GGA-PBEsol predicts that the (10-10) hexagonal Al₃PtY₃Si₂ surface in #189 (film 5.9 angstroms in thickness) has a density of states within about 0.2 eV of the Fermi level of 0.365 states/eV per atom.
r2SCAN+SOC predicts that the (110) surface of Pd3In2Sb in Cmcm (12.2 Å film) (remark: doubtful: it includes the strain energy of another functional's geometry) has a surface energy of 0.93 J/m2.
r²SCAN predicts that the neutral silicon vacancy (V_Si) in orthorhombic Cu₂ScSi in #63 (32-atom supercell, elemental reference states) has a defect formation energy of 2.18 eV.
PET-MAD-S 1.6 (machine-learned potential) predicts that the (110) monoclinic Mo₁₀Ta surface in #12 (film 12.4 angstroms in thickness) has a surface energy of 3.22 J/m2.